| Formula | Symmetry | System | Functional | Remark | Result |
|---|---|---|---|---|---|
| Nb3HfCN3 | P4mm | - | PBEsol | - | volume per atom 10.9 Å³/atom |
| SnPbGe3Si3 | Pm, monoclinic | (001) plane strained biaxially by +1% | HSE06 | - | volume per atom 25.3 Å³/atom |
| Cu2Sb-type MnAlGe | P4/nmm, tetragonal | under uniaxial strain of +2% in the [001] direction, other dimensions fixed | SevenNet-0 (machine-learned potential) | - | strain energy E_s 4.171 meV atom⁻¹; stress along the uniaxial loading direction (positive for tension) 4.374 GPa |
| IrPtSi | F-43m | - | r2SCAN | - | elastic stiffness constant C44 67.38 GPa; Poisson's ratio (Voigt–Reuss–Hill average) 0.330; longitudinal sound speed in the polycrystalline material 5.057 km s⁻¹; polycrystalline transverse sound velocity 2.546 km s⁻¹; elastic Debye temperature θ_D 344.8 K |
| Na4HF3 | Pm-3m, cubic | - | DSH | - | calculated bandgap energy 9.76 eV |
| SrGa2Si2 | P-3m1, trigonal | - | PBEsol | - | volume per atom 21.9 Å³/atom |
| LaCuAgGe2 | I-4m2, tetragonal | - | PBEsol | - | calculated bandgap energy 0.00 eV |
| Ag2ZnPbTe4 | I-42m, tetragonal | external pressure of 3 GPa | r2SCAN | - | lattice parameter a 6.245 Å; c 12.73 Å; crystallographic density D_x 6.679 g/cc; ⟨d_NN⟩ 2.665 Å; minimum first-shell distance around Ag 2.707 Å; maximum distance from Ag to its first-shell neighbors 2.707 Å |
| AlMoPt6 | P4/mmm, tetragonal | - | PET-OMAD-S (machine-learned potential) | - | G_H 94.62 GPa; VRH Young's modulus 252.3 GPa; elastic stiffness constant C11 349.7 GPa; elastic stiffness constant C12 210.1 GPa; elastic stiffness constant C13 199.8 GPa; elastic stiffness constant C33 348.9 GPa |
| HfW2SiC4 | P3m1, trigonal | - | r2SCAN | - | density of states N(E) averaged over approximately E_F ± 0.2 eV 0.197 states/eV per atom |
| InAl3P2Sb2 | R3m, rhombohedral | - | AM05 | - | calculated minimum direct band gap 0.449 eV |
| Ge3Si2C3 | Fmm2, orthorhombic | - | vdW-DF2 | - | formation enthalpy 0.37 eV atom⁻¹ |
| NbPd | P4/nmm | - | PET-OMat-S (machine-learned potential) | - | volume per atom 16.9 Å³/atom |
| MgAl2TiO6 | R-3, rhombohedral | - | PET-OMat-S (machine-learned potential) | - | lowest zone-centre optic mode frequency (negative when imaginary) 119.5 1/cm; average lattice thermal conductivity at room temperature 7.373 W m⁻¹ K⁻¹; in-plane (⊥ c) lattice thermal conductivity at room temperature 9.023 W m⁻¹ K⁻¹; lattice thermal conductivity κ_L along c at room temperature 4.074 W m⁻¹ K⁻¹; isotopically pure lattice thermal conductivity κ_pure at room temperature, averaged over x, y and z 7.414 W m⁻¹ K⁻¹ |
| PbCdSn2Sb4 | I-4, tetragonal | (001) plane strained biaxially by +0.8% | r²SCAN+rVV10 | - | density of states N(E) averaged over approximately E_F ± 0.2 eV 0.308 states/eV per atom; strain energy E_s 0.359 meV atom⁻¹; average in-plane stress (σ_xx + σ_yy)/2 (tensile > 0) 0.191 GPa |
| TiRhPtAu | Pmmm | - | PET-OMAD-S (machine-learned potential) | without LO-TO splitting | highest Γ-point phonon frequency 205 1/cm |